Al1 Mn1 (space group P4/mmm), antimony substituting for aluminum (SbAl), 1 out of 16; PBEsol (remark: doubtful); net spin moment of the cell 35.95 μB
CsRbTeSe (space group P3m1), Sb substituting for Te, 1 in 9; r2SCAN+rVV10; net spin moment of the cell 1 μB; largest spin moment on one atom 0.282 μB
wurtzite GaAs (space group P63mc), Ni substituting for Ga, 1 in 18; OFR2 (remark: doubtful: the moment doesn't fit the electron count, so bands are partly filled on this k-mesh); net spin moment of the cell 1.499 μB; largest spin moment on one atom 0.787 μB
perovskite SrFeO3, rhodium substituting for iron (RhFe), 25% Rh doping; HSE06; net spin moment of the cell 12.94 μB; largest spin moment on one atom 3.541 μB
Mo3 S6 Te2 W1 (space group P-6m2), neutral molybdenum self-interstitial (Mo_i), periodic cell with 36 atoms; PBEsol (remark: doubtful: the cells may differ in a second way, such as a distortion that only some of them made, so their differences needn't come from the stated change); net spin moment of the cell 0.000 μB; largest spin moment on one atom 0.000 μB
Br6 Cu2 Sn1, neutral tin on the copper site (SnCu) in a sheet, periodic cell with 36 atoms; r2SCAN (remark: doubtful); net spin moment of the cell 0.500 μB; largest spin moment on one atom 0.041 μB
Bi1 Li2 Te4 Y1 (space group P2/m), titanium substituting for bismuth (TiBi), 1 out of 4; PBEsol; net spin moment of the cell 1 μB; largest spin moment on one atom 0.878 μB
O8 Ta2 Zn3 (space group C2/c), gold substituting for zinc (AuZn) (site 2 of 2), 1 out of 6; PBEsol; net spin moment of the cell 1 μB; largest spin moment on one atom 0.392 μB
NiO (space group Fm-3m), Au substituting for Ni, 12.5% Au; v2-sregTM (remark: not the ground state; doubtful: the moment doesn't fit the electron count, so bands are partly filled on this k-mesh); net spin moment of the cell 12.84 μB; largest spin moment on one atom 1.655 μB
O2 Si1 (space group Ibam), cadmium substituting for silicon (CdSi) (site 2 of 2), 16.7% Cd doping; r2SCAN; net spin moment of the cell 2 μB; largest spin moment on one atom 0.597 μB
Ca2 La1 N4 Ta1 (space group Pmn2_1), silicon substituting for nitrogen (SiN) (site 3 of 3), 1 out of 16; r2SCAN+rVV10; net spin moment of the cell 1 μB; largest spin moment on one atom 0.284 μB
I4 Se1 Tl2 (space group I4/mmm), neutral thallium monovacancy (VTl), periodic cell with 28 atoms; r2SCAN+rVV10; net spin moment of the cell 0.912 μB; largest spin moment on one atom 0.085 μB
O11 Sr1 Ta4 (space group P6_322), iron substituting for tantalum (FeTa) (site 2 of 2), 1 out of 8; TPSS; net spin moment of the cell 3 μB; largest spin moment on one atom 2.277 μB
Co2 Se3 Ti1 (space group P2_1/m), neutral selenium monovacancy (VSe) (next to 2 Co and 2 Ti), periodic cell with 24 atoms; HSE06; net spin moment of the cell 15.95 μB; largest spin moment on one atom 2.104 μB
In2Ga5P7 (space group Cm), Hf substituting for In (site 2 of 2), 1 in 4; r2SCAN (remark: doubtful: the moment doesn't fit the electron count, so bands are partly filled on this k-mesh); net spin moment of the cell 0.835 μB; largest spin moment on one atom 0.276 μB
Bi2 Sb2 Se1 Te5 (space group C2/m), manganese substituting for bismuth (MnBi), 1 out of 6; LDA (remark: doubtful: the moment doesn't fit the electron count, so bands are partly filled on this k-mesh); net spin moment of the cell 4.114 μB; largest spin moment on one atom 4.344 μB
Ga1 In1 N3 Sc1 (space group Cc), cadmium substituting for scandium (CdSc), 1 out of 6; BLYP; net spin moment of the cell 1 μB; largest spin moment on one atom 0.226 μB
Ga6 P5 Sb1 (space group P3m1), neutral antimony monovacancy (VSb), periodic cell with 48 atoms; r2SCAN (remark: doubtful: the moment doesn't fit the electron count, so bands are partly filled on this k-mesh); net spin moment of the cell 1.222 μB; largest spin moment on one atom 0.130 μB
Cd4 S7 Se1 Zn4 (space group P3m1), copper substituting for zinc (CuZn) (site 3 of 4), 1 out of 12; HSE06 (remark: doubtful); net spin moment of the cell 0.000 μB; largest spin moment on one atom 0.000 μB
Mo3 S4 Te4 W1 (space group Pmm2), neutral molybdenum on the tellurium site (MoTe) (next to 3 Mo), periodic cell with 24 atoms; SCAN+rVV10; net spin moment of the cell 2.002 μB; largest spin moment on one atom 1.737 μB
I4 Li2 Sn1 (space group P-1), bismuth substituting for tin (BiSn), 1 out of 5; mBEEF; net spin moment of the cell 1 μB; largest spin moment on one atom 0.451 μB
beta-Y2Si2O7, lithium substituting for silicon (LiSi), 1 out of 6; PBEsol; net spin moment of the cell 3 μB; largest spin moment on one atom 0.554 μB
C1 Cd1 F1 K1 O3 (space group P-6c2), nitrogen substituting for oxygen (NO), 1 out of 18; PBEsol; net spin moment of the cell 1 μB; largest spin moment on one atom 0.340 μB
PtS (space group P42/mmc), Sn substituting for S, 1 in 16; r2SCAN; net spin moment of the cell 1.999 μB; largest spin moment on one atom 0.176 μB